LAK with a full core hole on r2SCAN geometries predicts that an O atom (neighbours Ga at 1.89 Å (which has 4 O), Ga at 1.93 Å (4 O), Ga at 1.93 Å (4 O)) in amorphous In-Ga-Zn oxide (In:Ga:Zn = 1:4:1) (defect-free, quenched sample 1, 1 eV broadening, energy scale calibrated to ZnO's measured peak) (remark: not checked against measurements; a learned potential made the glass) has an oxygen K-shell absorption cross-section σ at the spectrum's only peak of 1.38 Mb.
LAK with a full core hole on r2SCAN geometries predicts that an O atom (neighbours Zn at 1.89 Å (which has 4 O), Zn at 1.96 Å (4 O), Zn at 2.00 Å (5 O), Zn at 2.18 Å (5 O)) in amorphous oxide of In and Zn in the atomic ratio 1:5 (quenched structure 4, no defects, broadening of 1 eV, energy axis shifted so the ZnO peak matches experiment) (remark: not checked against measurements; a learned potential made the glass) has a σ$_{peak}$ (O K-edge absorption, 1st of 3 peaks) of 0.94 Mb, a peak absorption cross section at the oxygen K edge (2nd peak out of 3) of 0.91 Mb and a σ$_{peak}$ (O K-edge XAS, peak 3 of 3) of 0.41 Mb.
LAK with a full core hole on r2SCAN geometries predicts that an O atom (neighbours Zn at 2.00 Å (which has 4 O), Zn at 2.02 Å (4 O), Zn at 2.07 Å (4 O), In at 2.12 Å (4 O); 2.32 Å from the defect) at an O vacancy (charge +2; the missing O was bonded to 2 In and 1 Zn; nearest metals Zn at 2.1 Å, In at 2.4 Å, In at 2.8 Å, Zn at 3.1 Å and Zn at 3.1 Å) in amorphous multicomponent oxide with In, Ga and Zn cations in a mole ratio of 2:1:3 (spectrum broadened by 1 eV, photon energies calibrated using the experimental ZnO peak) (remark: not checked against measurements; a learned potential made the glass; includes a lasting rearrangement of the glass) has a σ$_{peak}$ (O K-edge absorption, 1st of 3 peaks) of 1.10 Mb, a peak absorption cross section at the oxygen K edge (2nd peak out of 3) of 0.92 Mb and a σ$_{peak}$ (O K-edge XAS, peak 3 of 3) of 0.33 Mb.
r2SCAN with half a core hole gives an O atom (neighbours Zn at 1.84 Å (which has 3 O), Ga at 1.85 Å (4 O), Zn at 1.89 Å (3 O); 2.8 Å from the defect) at an O vacancy (charge +2; the missing O was bonded to 1 In and 3 Zn; nearest metals In at 2.2 Å, Zn at 2.3 Å, Zn at 2.4 Å, Zn at 2.5 Å and Ga at 3.6 Å) in low-density a-InGaZnO$_{4}$ model with ρ = 5.24 g·cm⁻³ (spectrum broadened by 1 eV, photon energies calibrated using the experimental ZnO peak) (remark: not checked against measurements; a learned potential made the glass; includes a lasting rearrangement of the glass) a σ$_{peak}$ (O K-edge absorption, 1st of 3 peaks) of 1.17 Mb, a peak absorption cross section at the oxygen K edge (2nd peak out of 3) of 0.75 Mb and a σ$_{peak}$ (O K-edge XAS, peak 3 of 3) of 0.66 Mb.